{"compound": "HfO2(-111) (monoclinic, hydroxylated, 2.3 terminal OH + 2.3 bridging OH + 2.3 H2O per nm²)", "system": "surface O atom (bonded to H and 3 Hf; donating an H bond to S; 1.3 Å below the adsorbate-free surface's top heavy atom) beside reacted H2S (split into SH (on Hf) and H (on O)), adsorbed at an areal density of 0.76/nm²", "method": "HSE06 ΔSCF on r2SCAN+rVV10 geometries", "remark": "its lab check passed, but had no case like this; other products may be lower", "O 1s BE (vs. E_vac of the adsorbate-free surface, one-point calibration to experiment) [eV]": 536.14, "O 1s binding energy shift relative to the substrate peak [eV]": 1.41}